DFT results

According to DFT (r2SCAN), MgAgZnGa2 [Cmcm] has a density of states at the Fermi level of 0.27 per eV per atom.